Computed values

a free-standing (001) film of 6 cation layers cut from polar orthorhombic (Pca21) ZrO2, polar axis c, 1×2 cell, with 2 × (OH⁻ added on the positive face and H⁺ added on the negative face), doped with 1 La for Zr and 1 interstitial H per 53 Å² cell, dopants in the middle layers by r2SCAN+rVV10 (remark: not checked against measurements) => mean change on doping in the bond vectors of cation layer 1 (counted from the polarization's positive face) 0.01 Å, mean change on doping in the bond vectors of cation layer 2 (counted from the polarization's positive face) 0.02 Å, mean change on doping in the bond vectors of cation layer 3 (counted from the polarization's positive face) 0.08 Å, mean change on doping in the bond vectors of cation layer 4 (counted from the polarization's positive face) 0.29 Å, mean change on doping in the bond vectors of cation layer 5 (counted from the polarization's positive face) 0.55 Å, mean change on doping in the bond vectors of cation layer 6 (counted from the polarization's positive face) 0.60 Å